PBEsol on HSE06 geometries run on orthorhombic-phase (100) Hf0.5Zr0.5O2 on top of a-SiO2, O vacancy (charge +2; 5.9 Å into the orthorhombic Hf0.5Zr0.5O2 from the interface; nearest its centre are O at 2.2 Å, Zr at 2.3 Å and Hf at 2.3 Å) in a stack (remark: atoms' shifts narrowly missed their lab check; one small model of the interface; the alloy is an ordered stand-in) finished: defect-induced O 1s core-level binding energy shift (initial-state approximation, single atom at 2.8 Å from the defect centre, 3rd highest in value of 3 groups there) = 0.19 eV, initial-state O 1s CLS due to the defect, average of 2 atoms at r = 2.8 Å from the defect center, the 2nd highest of 3 sets at that distance = 0.32 eV, defect-induced ΔEB(O 1s) (initial state, one atom 2.8 Å from the defect center, highest of 3 distinct values there) = 0.42 eV, defect-induced initial-state O 1s binding-energy shift averaged over 2 atoms 3.0 Å from the defect center = 0.24 eV, defect-induced initial-state O 1s CLS of a single atom at 3.1 Å from the centre of the defect = 0.28 eV, defect-induced initial-state Hf 4f CLS of a single atom at 3.3 Å from the centre of the defect = 0.19 eV
PBEsol on HSE06 geometries run on HfO2 film on the Si(001) substrate, Si dangling bond (backed by three Si) with N in place of the Si (charge 0; 1.0 Å into the Si from the interface; nearest its centre are N at 0.0 Å, Si at 1.8 Å and Si at 1.8 Å) in a stack (remark: atoms' shifts narrowly missed their lab check; one small model of the interface) finished: defect-induced initial-state O 1s CLS of a single atom at 4.3 Å from the centre of the defect = 0.03 eV
PBEsol on HSE06 geometries run on bilayer model 2 of a-SiO2 on top of a-InGaZnO4, Ga vacancy with added H (charge +2; spin moment 2 μB; 2.2 Å into the amorphous InGaZnO4 from the interface; nearest its centre are H at 0.4 Å, O at 1.3 Å and O at 1.8 Å) in a stack (remark: atoms' shifts narrowly missed their lab check; one small model of the interface; includes a wider rearrangement of the stack; atoms move off their sites) finished: defect-induced initial-state O 1s CLS of a single atom at 3.4 Å from the centre of the defect = 0.23 eV, defect-induced initial-state O 1s CLS of a single atom at 3.6 Å from the centre of the defect = 0.32 eV, defect-induced initial-state Ga 2p CLS of a single atom at 3.6 Å from the centre of the defect = 0.37 eV, defect-induced initial-state Zn 2p CLS of a single atom at 3.7 Å from the centre of the defect = 0.82 eV, defect-induced initial-state O 1s CLS of a single atom at 3.8 Å from the centre of the defect = 0.39 eV, defect-induced initial-state O 1s CLS of a single atom at 3.9 Å from the centre of the defect = 0.64 eV
PBEsol on HSE06 geometries run on HfO2/SiO2/(110) Si heterostructure, interstitial H (charge -1; 3.7 Å into the amorphous HfO2 from the SiO2/HfO2 interface nearest the channel's lower face; nearest its centre are H at 0.0 Å, Hf at 2.0 Å and Hf at 2.1 Å) in a stack (remark: atoms' shifts narrowly missed their lab check; one small model of the interface; includes a wider rearrangement of the stack) finished: defect-induced initial-state O 1s CLS of a single atom at 3.4 Å from the centre of the defect = 0.05 eV, defect-induced chemical shift of the oxygen 1s binding energy (initial state, one atom, lower-valued of 2 environments at 3.7 Å from the defect centre) = -0.06 eV, defect-induced ΔEB(O 1s) (initial state, one atom 3.7 Å from the defect center, higher of 2 distinct values there) = 0.00 eV, defect-induced initial-state Hf 4f CLS of a single atom at 3.9 Å from the centre of the defect = 0.03 eV